Calculated properties

1. triclinic CuAuAsP3 (space group P-1, no. 2): r2SCAN+rVV10 formation energy per atom -0.06 eV atom⁻¹
2. monoclinic Zr2CoNiGeSb (space group P21/m, no. 11): DFT (r2SCAN) formation energy per atom -0.69 eV atom⁻¹